First-principles data

trigonal Al3GeSeS (P3m1, #156) / r²SCAN / net magnetic moment: 0.00 μB/atom
cubic Zr3MoN6 (Ia-3, #206) / r²SCAN / net magnetic moment: 0.00 μB/atom
SrY3Si4 (Pmmn) / r²SCAN+rVV10 / net magnetic moment: 0.00 μB/atom
Cr2GeC (Cmcm) / r²SCAN / net magnetic moment: 0.00 μB/atom
PdF2 (Pbcn) / HSE06 / net magnetic moment: 0.00 μB/atom
orthorhombic CuBeAlSiPN5 (C2221, #20) / r²SCAN / net magnetic moment: 0.00 μB/atom
ZnBeTeSe (R3m) / HSE06+D3 / net magnetic moment: 0.00 μB/atom
AgMg3GaTe5 (C2221) / r²SCAN+rVV10 / net magnetic moment: 0.00 μB/atom